monoclinic Na2 Se4 Sr1 Th1 (P2/m) by r2SCAN+rVV10 => nearest neighbours (Th–Se) 2.88 Å, nearest neighbours (Na–Se) 2.97 Å, nearest neighbours (Sr–Se) 3.06 Å
Cs2CdGeS4 (Fddd) by r2SCAN+rVV10 => nearest neighbours (Ge–S) 2.23 Å, nearest neighbours (Cd–S) 2.53 Å, nearest neighbours (Cs–S) 3.59 Å
orthorhombic Ag9 Al2 Sr3 (Immm) by r2SCAN => nearest neighbours (Ag–Al) 2.69 Å, nearest neighbours (Ag–Ag) 2.74 Å, nearest neighbours (Sr–Ag) 3.27 Å
monoclinic Ba3 Ga2 Sb4 (C2/m) by r2SCAN+rVV10 => nearest neighbours (Ga–Sb) 2.71 Å, nearest neighbours (Ba–Sb) 3.45 Å
UIr2Si2 (I4/mmm) by r2SCAN => nearest neighbours (Si–Si) 2.39 Å, nearest neighbours (Ir–Si) 2.41 Å, nearest neighbours (U–Si) 3.11 Å
orthorhombic Ba3 Pb1 Te4 (Pmmm) by r2SCAN+rVV10 => nearest neighbours (Pb–Te) 3.36 Å, nearest neighbours (Ba–Te) 3.42 Å
trigonal Ca1 O8 P2 Pt1 (P$\bar{3}$) by r2SCAN => nearest neighbours (P–O) 1.51 Å, nearest neighbours (Pt–O) 1.99 Å, nearest neighbours (Ca–O) 2.74 Å
Ba2MnScO6 (Fm-3m) by r2SCAN+U => nearest neighbours (Mn–O) 1.92 Å, nearest neighbours (Sc–O) 2.11 Å, nearest neighbours (Ba–O) 2.85 Å
tetragonal Fe1 Ir1 Rh1 V1 (I$\bar{4}$m2) by r2SCAN => nearest neighbours (Fe–Rh) 2.63 Å, nearest neighbours (V–Ir) 2.63 Å, nearest neighbours (V–Rh) 2.63 Å
monoclinic C$_3$H$_5$KN$_4$O$_3$S (P2$_1$/c) by r2SCAN+rVV10 => nearest neighbours (C–H) 1.08 Å, nearest neighbours (N–N) 1.29 Å, nearest neighbours (C–N) 1.32 Å, nearest neighbours (O–S) 1.46 Å, nearest neighbours (K–O) 2.66 Å
monoclinic N1 Sn1 Sr3 (C2/m) by r2SCAN+rVV10 => nearest neighbours (Sr–N) 2.50 Å, nearest neighbours (Sr–Sn) 3.42 Å
tetragonal Ba2 Ga3 Sn1 Zn4 (P$\bar{4}$m2) by r2SCAN => nearest neighbours (Zn–Ga) 2.63 Å, nearest neighbours (Zn–Sn) 2.76 Å, nearest neighbours (Ba–Zn) 3.46 Å